First-principles data

Cu2AgBr6 [C2/c]
functional: r²SCAN+U+rVV10
ρλ figure of merit along the worst transport axis: 160 ×10⁻¹⁶ Ω m²
current spin polarization: -99 %

In2RuY6 [Pmm2]
functional: r2SCAN
ρλ figure of merit along the worst transport axis: 72.5 ×10⁻¹⁶ Ω m²
current spin polarization: 1 %

AlPt4Sc2La [R-3m]
functional: r2SCAN
ρλ figure of merit along the worst transport axis: 20.2 ×10⁻¹⁶ Ω m²

Fe7Ta6 [R-3m]
functional: r2SCAN
ρλ figure of merit along the worst transport axis: 57.2 ×10⁻¹⁶ Ω m²